Computed values

Crystal & Space group & Case & Functional & Result \\
\hline
WNb & Pm$\bar{3}$m & on the lattice of WMo & DFT (PBEsol) & avg. NN distance r$_{NN}$ 2.719 Å; mean Nb-site bond distance (CN = 8) 2.719 Å \\
CuAu3 & Pm-3m & on the lattice of LiAu3 & DFT (PBEsol) & avg. NN distance r$_{NN}$ 2.816 Å; mean Cu-site bond distance (CN = 12) 2.816 Å \\
titanium nitride (TiN) & - & +2% uniaxial strain along [111], other dimensions held & DFT (PBEsol) & avg. NN distance r$_{NN}$ 2.116 Å; shortest Ti–X distance (X in the first shell) 2.116 Å; longest Ti bond length in the first coordination shell 2.116 Å \\
KSnSb & P6$_{3}$mc & on the lattice of KSnAs & DFT (PBEsol) & avg. NN distance r$_{NN}$ 2.989 Å; mean Sb-site bond distance (CN = 3) 2.805 Å \\
NaCl-type barium selenide & - & -1.5% uniaxial strain along [110], other dimensions held & DFT (PBEsol) & avg. NN distance r$_{NN}$ 3.255 Å; shortest Ba–X distance (X in the first shell) 3.255 Å; longest Ba bond length in the first coordination shell 3.279 Å \\
rubidium silver bismuth chloride (Rb$_{2}$AgBiCl$_{6}$) & Fm$\bar{3}$m & on the lattice of Cs2AgBiCl6 & DFT (r2SCAN) & avg. NN distance r$_{NN}$ 2.921 Å; mean Rb-site bond distance (CN = 12) 3.820 Å \\
Ga3NP2 & I-4m2 & +1.5% biaxial strain in the (001) plane, other dimensions held & DFT (PBEsol) & avg. NN distance r$_{NN}$ 2.207 Å; shortest N–X distance (X in the first shell) 2.090 Å; longest N bond length in the first coordination shell 2.090 Å \\
Os & P63/mmc & +0.75% shear strain between [0001] and [1-100] & DFT (PBEsol) & avg. NN distance r$_{NN}$ 2.660 Å; shortest Os–X distance (X in the first shell) 2.660 Å; longest Os bond length in the first coordination shell 2.728 Å \\
YScGa2N4 & P4mm & on the lattice of YScIn2N4 & DFT (r2SCAN) & avg. NN distance r$_{NN}$ 2.116 Å; mean Ga-site bond distance (CN = 6) 2.317 Å \\
Ru$_{2}$CuAl & I$\bar{4}$m2 & on the lattice of Ag2CuAl & DFT (PBEsol) & avg. NN distance r$_{NN}$ 2.705 Å; mean Ru-site bond distance (CN = 12) 2.758 Å \\
ordered Cd$_{0.5}$Zn$_{0.5}$S & P$\bar{4}$m2 & +2.4% biaxial strain in the (001) plane, other dimensions held & DFT (PBEsol) & avg. NN distance r$_{NN}$ 2.419 Å; shortest Cd–X distance (X in the first shell) 2.544 Å; longest Cd bond length in the first coordination shell 2.544 Å \\
BaFCl & P4/nmm & on the lattice of SrFCl & DFT (PBEsol) & avg. NN distance r$_{NN}$ 2.673 Å; mean Ba-site bond distance (CN = 4) 2.525 Å \\
AlBPSb & P3m1 & +2.4% uniaxial strain along [0001], other dimensions held & DFT (PBEsol) & avg. NN distance r$_{NN}$ 2.170 Å; shortest B–X distance (X in the first shell) 2.009 Å; longest B bond length in the first coordination shell 2.009 Å \\
cubic cesium germanium tribromide & - & on the lattice of CsCdBr3 & DFT (PBEsol) & avg. NN distance r$_{NN}$ 2.971 Å; mean Ge-site bond distance (CN = 6) 2.744 Å \\
magnesium oxide (MgO) & - & +6.75% shear strain between [001] and [110] & DFT (PBEsol) & avg. NN distance r$_{NN}$ 2.109 Å; shortest O–X distance (X in the first shell) 2.109 Å; longest O bond length in the first coordination shell 2.109 Å \\
rhombohedral BTO & - & +3% uniaxial strain along [0001], other dimensions held & DFT (PBEsol) & avg. NN distance r$_{NN}$ 2.052 Å; shortest Ba–X distance (X in the first shell) 2.781 Å; longest Ba bond length in the first coordination shell 2.983 Å \\